| Formula | Symmetry | Case | Method | Remark | Result |
|---|---|---|---|---|---|
| GeSe2 | P41212 | +3% shear deformation between [100] and [001] | DFT-r2SCAN | - | hole effective mass (harmonic mean over directions) 0.679 mₑ; median photon energy of the optical transitions 4.750 eV; strain energy 1.772 meV atom⁻¹; shearing stress (τ) 0.674 GPa |
| CdZn5STe3Se2 | Pm | - | TASK | - | hole effective mass (harmonic mean over directions) 0.369 mₑ |
| YLu2TaO7 | Cmcm | - | TPSS | - | hole effective mass (harmonic mean over directions) 1.528 mₑ |
| SnTiO3 | I4/m | - | DFT-r2SCAN | - | hole effective mass (harmonic mean over directions) 0.782 mₑ |
| C18H10Cl2O2S2 | P-1 | under 0.5 GPa | vdW-DF-cx | doubtful | hole effective mass (harmonic mean over directions) 6.551 mₑ |
| Ba2YInAg2S2Se4 | C2/m | - | DFT-PBEsol | - | hole effective mass (harmonic mean over directions) 0.421 mₑ |
| MgPb4SSe4 | I4/m | - | BEEF-vdW | - | hole effective mass (harmonic mean over directions) 0.250 mₑ |
| C2H4N2S2 | P21/c | - | r2SCAN+D3(BJ) | doubtful | hole effective mass (harmonic mean over directions) 2.696 mₑ |
| Sr2BiI | R-3m | - | TASK | - | hole effective mass (harmonic mean over directions) 0.622 mₑ |
| C6H6 | Pbca | +2.25% biaxial strain in the (010) plane, other dimensions held | r2SCAN+rVV10 | - | hole effective mass (harmonic mean over directions) 2.471 mₑ |
| C10H8As3O6V | C2 | - | N12 | doubtful | hole effective mass (harmonic mean over directions) 3.747 mₑ |
| Al2TeS4 | C2/m | - | rev-vdW-DF2 | - | hole effective mass (harmonic mean over directions) 0.836 mₑ |
| PbSnO3 | P4mm | - | DFT-r2SCAN | doubtful | hole effective mass (harmonic mean over directions) 1.671 mₑ |
| Rb2CaSe2O8 | R-3m | -2.25% biaxial strain in the (0001) plane, other dimensions held | GLLB-SC | - | hole effective mass (harmonic mean over directions) 5.243 mₑ |
| SeOH2 | Pca21 | - | revTPSS | - | hole effective mass (harmonic mean over directions) 1.930 mₑ |
| InGaZnO4 | R3m | +3% shear deformation between [11-20] and [1-100] | DFT-r2SCAN | doubtful | hole effective mass (harmonic mean over directions) 1.234 mₑ |